HSE gives tetragonal Zr₂TiAu (space group P4/mmm) (-1.6% biaxial strain in the (100) plane) a lowest zone-center optical phonon frequency (negative if imaginary) of 92.53 1/cm. HSE gives tetragonal VTl₂F₄ (space group I4/mmm) a C11 of 99.23 GPa, a C12 of 25.54 GPa, a C13 of 23.64 GPa, a C33 of 44.74 GPa, a C44 of -2.49 GPa and a maximum local spin moment of 2.426 μB. DD-r2SCANH predicts that trigonal Hf₂PtS₄Se₂ (space group P3m1) has a calculated direct gap E_g,dir of 1.965 eV. r²SCAN gives tetragonal SrBrI (space group P4/nmm) a direction-averaged optical dielectric constant of 3.751, a n_avg (long-wavelength limit, mean over directions) of 1.937 and an extraordinary minus ordinary refractive index of 0.007. r²SCAN gives monoclinic NbVSe₅ (space group C2) a cell volume per atom of 23 Å^3/atom. HSE03 predicts that orthorhombic ordered Hf₀.₅Ti₀.₅Nb₄ (space group Cmmm) (+1.5% biaxial strain in the (010) plane) (remark: doubtful) has an elastic strain energy of 2.317 meV per atom. GGA-PBEsol gives body-centered cubic platinum a DOS within ~0.2 eV of E_F of 0.971 states/eV per atom, an average electron speed at the Fermi level of 6.739 10⁵ m/s and a ΔE vs. FCC of 122.3 meV per atom. GGA-PBEsol gives tetragonal ordered Cs₀.₂₅K₀.₇₅H (space group I4/mmm) (+0.8% biaxial strain in the (001) plane) a calculated direct gap E_g,dir of 2.367 eV.